Simulation summary

Task: estimate the rev-vdW-DF2 result for Na6Cl5Br (Cmmm) (-1.5% biaxial strain in the (010) plane, other dimensions held).
Answer: conduction-band effective mass 0.38 mₑ

Task: estimate the PBE result for V₂CdZnO₇ (C2/m) (C2 order with 67% unlike pairs).
Answer: conduction-band effective mass 1.87 mₑ

Q: What does AM05 give for wurtzite AlSb (-0.5% biaxial strain in the (11-20) plane)?
A: The conduction-band effective mass is 0.15 mₑ.
In experiments on unstrained AlSb (F-43m), the electron mass is 0.39 m_e (300 K).

Task: estimate the PBEsol result for spinel Ga₂MgO₄ (-3% biaxial strain in the (001) plane).
Answer: conduction-band effective mass 0.29 mₑ

Task: estimate the r2SCAN result for CdZnTe2 (P-4m2) (+2.4% biaxial strain in the (110) plane, other dimensions held).
Answer: conduction-band effective mass 0.09 mₑ

Task: estimate the PBEsol result for Cs2NaAlF6 (Fm-3m).
Answer: conduction-band effective mass 0.45 mₑ

Task: estimate the r2SCAN result for Al₂GaAsSb₂ (P3m1).
Answer: conduction-band effective mass 0.10 mₑ

Task: estimate the PBE result for ordered W₀.₅Mo₀.₅O₃ (P2₁) (+3% uniaxial strain along [100], other dimensions held) (remark: doubtful).
Answer: conduction-band effective mass 0.38 mₑ